According to PBEsol, substitutional Bi on the Sb site (BiSb) in La5Sb3 (P63/mcm, #193) (substituted fraction x = 1/12) has a density of states within about 0.4 eV of the Fermi level of 1.040 states/eV per atom. At the SCAN+rVV10 level, a neutral N vacancy defect (VN) in Ba4SrB3N6 (Im-3m, #229) (28-atom supercell, referenced to the pure elements) (remark: doubtful: it includes the strain energy of another functional's geometry) shows a formation energy of 4.19 eV. According to PBEsol, Ir3TeS (R3, #146) has a calculated band gap of 0.00 eV. According to TM, the (001) surface of ScIrAl2 (Cmcm) (3.5 Å film) has a density of states within about 0.2 eV of the Fermi level of 0.746 states/eV per atom. According to r²SCAN, neutral B in an interstitial position (B(i)) in Hf6PtIn2 (P-62m, #189) (27-atom supercell, referenced to the pure elements) has a formation energy of 0.26 eV. At the r²SCAN level, substitutional N on the O site (N(O)) (next to 2 Nb and 1 V) in VNbO4 (P2/c, #13) (substituted fraction x = 1/16) shows a substitution energy of 3.40 eV. According to HISS, the (101) surface of MgHf4In5 (P4/mmm) (12.2 Å film) (remark: doubtful: it includes the strain energy of another functional's geometry) has a surface energy of 1.53 J/m². At the r²SCAN level, a neutral Ar interstitial in ZnSn4 (C2/c) (30-atom cell) (remark: doubtful: the cells may differ in a second way, such as a distortion that only some of them made, so their differences needn't come from the stated change) shows a density of states within about 0.4 eV of the Fermi level of 0.421 states/eV per atom. According to r²SCAN, Y2Pt6Si (R-3m, #166) has a lattice constant a of 5.618 Å, a lattice constant c of 17.37 Å, a density of 14.44 g/cm³, a mean distance to the nearest neighbour of 2.512 Å and a shortest distance between two atoms of 2.392 Å. According to r2SCAN+rVV10, the (100) face of silver indium selenide (AgInSe2) (Pna21, #33) (3.7 Å thin film) has a surface energy of 0.40 J/m². At the rev-vdW-DF2 level, VW (101) (P4/nmm, #129) (8.2 Å thin film) shows a calculated band gap of 0.00 eV. According to r²SCAN, substitutional Se on the Te site (SeTe) (site 4 of 5) in ordered Cd0.4Zn0.6Te (R3m, #160) (substituted fraction x = 1/20) has a lattice constant a of 4.423 Å, a lattice constant c of 54.62 Å, a mean distance from the doped site to its 4 nearest neighbours of 2.546 Å and a change in volume per atom of -1.023 %. According to HSE06, AuSnSb (001) (P213, #198) (10.0 Å thin film) has a density of states within about 0.2 eV of the Fermi level of 0.254 states/eV per atom. At the HISS level, YCo2Zn (11-20) (R3m, #160) (6.0 Å thin film) (remark: doubtful: it includes the strain energy of another functional's geometry) shows a surface energy of 1.34 J/m². At the HSE06 level, LaO2 (100) (Immm, #71) (11.1 Å thin film) shows an electron affinity of 1.86 eV. At the PBEsol level, a (010) slab of Ba3SnCl2 (slab thickness of about 10 Å, indexed in the ordered cell, Ba atoms nearest the surface replaced with Pb) shows a work function of 4.24 eV.